DFT results

- bare TiN(100) versus amorphous Si3N4 with 4.3 NH2 and 4.3 NH per nm², initial uptake of (benzene)(1,3-cyclohexadiene)ruthenium after the inhibitor butanethiol (100 Pa; a full layer wherever it stays), precursor at 10 Pa: transition-state theory on optB88-vdW//r2SCAN+rVV10 (no better than guessing on published processes) (remark: r2SCAN+rVV10 missed its lab check on sticking probabilities; first steps on ideal surfaces, not a film's selectivity; one patch of a glass that a learned potential made; the limits are for a further step that takes 1 s or no time; the slab has a lower form; this approach missed its lab check on selectivity; uptake on Si3N4 may be too low; uptake on TiN(100) may be too low) lower bound on log10 of the TiN(100):Si3N4 uptake-rate ratio at 150 °C -54.7, lower bound on log10 of the TiN(100):Si3N4 uptake-rate ratio at 250 °C -44.3, lower bound on log10 of the TiN(100):Si3N4 uptake-rate ratio at 350 °C -37.2, upper limit of the base-10 logarithm of the uptake rate on TiN(100) relative to Si3N4 at 150 °C -49.3, upper limit of the base-10 logarithm of the uptake rate on TiN(100) relative to Si3N4 at 250 °C -37.2, upper limit of the base-10 logarithm of the uptake rate on TiN(100) relative to Si3N4 at 350 °C -29.8